crystal	space group	case	functional	displacement of C off the lattice site (the lower of its 2 distinct values) [Å]	displacement of C off the lattice site (the higher of its 2 distinct values) [Å]
orthorhombic nickel monosilicide	Pnma, #62	defect pair formed by two off-centre C-on-Ni substitutionals, MnP type structure, 96-site supercell, 1.56 Å apart, on lattice sites 2.65 Å apart, sharing no host neighbours, one C beside 3 Si, one C beside 3 Si and 1 Ni	DFT (r2SCAN)	0.71	1.66